Within r2SCAN+rVV10, tetragonal Sc2InYTe2 (P4mm) is found to have a density of states within about 0.4 eV of the Fermi level of 0.823 states/eV per atom.